Simulation summary

Calculations on Ga-site Al complexed with Ga-site Zn (Al_Ga–Zn_Ga) in gallium mononitride (q = -1) with DFT (r2SCAN) yield a Bader partial charge q on one gallium atom lying 3.5 Å from the defect center of 1.61 e, a Bader partial charge q on one gallium atom lying 3.6 Å from the defect center of 1.61 e and a Bader partial charge q on one gallium atom lying 4.2 Å from the defect center of 1.61 e.
With PBE0-D3(BJ)//ωB97X-D3(BJ), we obtain for an intermediate of the gas-phase ligand exchange Pt(CH3)3Cp + Zn(C2H5)2 → Pt(C2H5)(CH3)2Cp + Zn(C2H5)(CH3) (singlet, with both the reactant and the product bonds) (remark: not checked against measurements) an enthalpy at 298 K with respect to the infinitely separated reactants of 71.4 kJ/mol.
With RPBE ΔSCF on r²SCAN+rVV10 geometries, we obtain for a C atom (bonded to 3 H and N; one of 4 alike) of intact adsorbed Zr(NEtMe)4 on clean (111) surface of iridium (adsorption density 0.63 nm⁻²) (remark: its lab check passed, but had no case like this) a C 1s BE (vs. E_F, one-point calibration to experiment) of 284.56 eV.
With ωB97M-V/SMD//B3LYP-D4, we obtain for the H₂O₂ + Hf(OH)(OSiH₃)₃ reaction yielding Hf(OH)(OOH)(OSiH₃)₂ + SiH₃(OH) in water (purely implicit solvation in pure water, undissociated molecules at 1 M) (remark: checked against only a few measurements) a Gibbs free energy change for the reaction at 25 °C of 12.3 kJ/mol and a ΔE_elec of reaction of 12.7 kJ/mol.
With harmonic transition-state theory on RPBE//rev-vdW-DF2, we obtain for the elementary step Si₃H₈* → SiH₃SiH₂SiH₂* + H* on NiSi(111) (Ni/Si termination, CH₂CHCH₂ precoverage 1.7 nm⁻²) (slab cell with a surface area of 1.16 nm²) (remark: the saddle has no imaginary mode on a rigid slab; any barrier to entering the layer is left out; the saddle is mainly another motion than the bond's breaking) a log10(reaction probability per collision from the gas) at 300 °C, site blocking by the layer ignored of -9.3.
With hybrid DFT (HSE06), we obtain for O vacancy close to the Si(110)/SiO₂ interface (2-coordinated site (all Si) in amorphous SiO₂, 4.3 Å away from interface 1) (remark: one site in one model; shallow levels aren't counted) a stable charge state throughout the Si band gap of 0.00 e.
With r²SCAN+rVV10//rev-vdW-DF2, we obtain for the reaction Mo(CO)6* → Mo(CO)5* + CO* on Mo(321) (remark: the same calculation in rev-vdW-DF2 missed its lab check; the top lies below the separated reactants or products) an energy barrier for the surface reaction from the adsorbed initial state of -0.01 eV and a transition-state energy relative to the gas-phase reactant of -5.97 eV.
With HSE06 + transition-state theory with a kT/h prefactor, we obtain for V_O near the SiO₂/Al₀.₂₅Ga₀.₇₅N interface on the polar faces of Al₀.₂₅Ga₀.₇₅N (1.4 Å into the amorphous SiO2 from interface 1, the metal face, (0001), of Al0.25Ga0.75N against SiO2, total charge +1, reaction: H in the O vacancy → the vacancy + H on a nearby anion) (remark: one path at one site in one model; not checked against measurements) a log10 of the forward rate constant (s⁻¹) from the ZPE-corrected barrier at 125 °C of -23.9 and a log10 of the forward rate constant (s⁻¹) from the ZPE-corrected barrier at 400 °C of -8.7.